Simulation summary

## reaction Ir(EtCp)(cod)* → Ir(cod)* + (EtCp)* on Ir(211) precovered with 7.7 NH per nm², 1.82 nm² cell, cod: 1,5-cyclooctadiene
r2SCAN+rVV10//rev-vdW-DF2 results
remark: the same calculation in rev-vdW-DF2 missed its lab check on clean surfaces' barriers; the saddle has no imaginary mode on a rigid slab; any barrier to entering the layer is left out; DFT didn't follow the whole path
apparent activation energy relative to the gas-phase reactant: -0.16 eV